DFT results

[r2SCAN] Ta2C in #164, antimony diffusion via vacancies, substituting for Ta, as a complex with a vacant Ta site (remark: not checked against measurements; activation energies built on it missed their lab check): migration barrier within the (001) plane = 5.23 eV, upper bound on the 3D migration barrier = 6.91 eV, E_saddle,max (solute hops) − E_min (solute–vacancy pair) = 5.23 eV